With DFT (r2SCAN), we obtain for Cs2ZrTe3O12 (space group R-3m) a hole mass (in the ab plane) of 6.0 m_e and a hole mass (along c) of 1.4 m_e.
With r²SCAN+rVV10, we obtain for C7H13InO2 (space group P-1) a hole mass (at 12° from [10−1]) of 1.5 m_e, a hole mass (at 14° from [101]) of 4.1 m_e and a hole mass (at 14° from b) of 7.8 m_e.
With r²SCAN+rVV10, we obtain for K3Au3Bi2 (space group R-3m) a hole mass (in the ab plane) of 0.57 m_e and a hole mass (along c) of 0.42 m_e.
With DFT (r2SCAN), we obtain for KMoO3F (space group P2_1/m) a hole mass (along b) of 4.3 m_e.
With DFT (r2SCAN), we obtain for K2LiMnH6 (space group P-3m1) a hole mass (along c) of 30 m_e.
Calculations on K2PbRh2O6 (space group C2/m) with DFT (r2SCAN) yield a hole mass (at 2° from a) of 2.5 m_e, a hole mass (along b) of 4.5 m_e and a hole mass (at 2° from the normal to the ab plane) of 25 m_e.
Calculations on silver tantalate (space group Pnma) with DFT (r2SCAN) yield a hole mass (along b) of 3.3 m_e, a hole mass (along c) of 4.8 m_e and a hole mass (along a) of 5.4 m_e.
With r²SCAN+rVV10, we obtain for Tl2NpI2Br4 (space group C2/m) a hole mass (at 5° from the normal to the ab plane) of 3.7 m_e, a hole mass (along b) of 4.7 m_e and a hole mass (at 5° from a) of 6.0 m_e.
Calculations on Ba3Ti20O40 (space group C2/m) with r²SCAN+U yield a hole mass (at 8° from the normal to the bc plane) of 38 m_e.
With r²SCAN+rVV10, we obtain for Fr2Pd3Te4 (space group Fmmm) a hole mass (along b) of 0.55 m_e, a hole mass (along a) of 0.63 m_e and a hole mass (along c) of 5.7 m_e.
With r²SCAN+rVV10, we obtain for Rb3PrTb2Se6 (space group C2/m) a hole mass (along a) of 0.54 m_e, a hole mass (along b) of 0.54 m_e and a hole mass (normal to the ab plane) of 3.3 m_e.
With r²SCAN+rVV10, we obtain for Cs4HSeCl (space group I4mm) a hole mass (in the ab plane) of 1.5 m_e.
With r²SCAN+rVV10, we obtain for Sc2GeAt2 (space group R-3m) a hole mass (in the ab plane) of 0.34 m_e and a hole mass (along c) of 4.2 m_e.
Calculations on RbFeSeS (space group Immm) with r²SCAN+rVV10 yield a hole mass (along b) of 0.75 m_e, a hole mass (along a) of 0.91 m_e and a hole mass (along c) of 6.2 m_e.
Calculations on Cs3ClF2 (space group P-3m1) with r²SCAN+rVV10 yield a hole mass (in the ab plane) of 7.5 m_e.
With DFT (r2SCAN), we obtain for KNa3(SeO3)2 (space group P-3) a hole mass (in the ab plane) of 5.8 m_e and a hole mass (along c) of 4.4 m_e.
Calculations on BaLaAgTe3 (space group P2_1/m) with r²SCAN+rVV10 yield a hole mass (along b) of 0.35 m_e, a hole mass (at 11° from the normal to the bc plane) of 3.1 m_e and a hole mass (at 11° from c) of 14 m_e.
Calculations on Ra3Nb2VO9 (space group P-3m1) with r²SCAN+U yield a hole mass (in the ab plane) of 1.7 m_e and a hole mass (along c) of 35 m_e.
Calculations on C7H9AgF4O4S2 (space group P-1) with r²SCAN+rVV10 yield a hole mass (at 7° from the normal to the bc plane) of 2.0 m_e and a hole mass (at 2° from b) of 4.7 m_e.
Calculations on NiCo4VS8 (space group R3m) with DFT (r2SCAN) yield a hole mass (in the ab plane) of 1.7 m_e and a hole mass (along c) of 1.4 m_e.
With r²SCAN+rVV10, we obtain for PbCdCl4 (space group C2/m) a hole mass (at 6° from c) of 1.0 m_e, a hole mass (at 6° from the normal to the bc plane) of 3.6 m_e and a hole mass (along b) of 4.0 m_e.
Calculations on C12H8MnN10 (space group P-1) with r²SCAN+rVV10 yield a hole mass (along a) of 15 m_e.
With r²SCAN+rVV10, we obtain for BaMg2Bi2 (space group Fddd) a hole mass (along b) of 0.23 m_e, a hole mass (along a) of 0.45 m_e and a hole mass (along c) of 0.59 m_e.
With r²SCAN+rVV10, we obtain for C18H26K2N2O4S4 (space group P-1) a hole mass (at 3° from a) of 5.5 m_e.
Calculations on Zn2GeS4 (space group I-42m) with DFT (r2SCAN) yield a hole mass (in the ab plane) of 1.2 m_e and a hole mass (along c) of 1.0 m_e.
With DFT (r2SCAN), we obtain for Sr4HgSn2 (space group R-3m) a hole mass (in the ab plane) of 0.50 m_e and a hole mass (along c) of 0.16 m_e.
Calculations on manganese tantalate (space group Pbcn) with r²SCAN+U yield a hole mass (along c) of 8.4 m_e.
Calculations on CoFeBr6 (space group C2/m) with r²SCAN+U+rVV10 yield a hole mass (at 2° from c) of 2.0 m_e, a hole mass (at 2° from the normal to the bc plane) of 3.7 m_e and a hole mass (along b) of 4.2 m_e.
With DFT (r2SCAN), we obtain for YCuO3 (space group Pbcm) a hole mass (along c) of 1.1 m_e, a hole mass (along b) of 1.4 m_e and a hole mass (along a) of 2.8 m_e.
Calculations on SnP2Se3S3 (space group R3) with r²SCAN+rVV10 yield a hole mass (in the ab plane) of 0.57 m_e and a hole mass (along c) of 39 m_e.
Calculations on strontium iron niobate (space group P4/mmm) with r²SCAN+U yield a hole mass (in the ab plane) of 6.1 m_e and a hole mass (along c) of 0.41 m_e.
With r²SCAN+U, we obtain for WO(PO4) (space group C2/c) a hole mass (at 10° from the normal to the bc plane) of 2.7 m_e, a hole mass (along b) of 7.1 m_e and a hole mass (at 10° from c) of 13 m_e.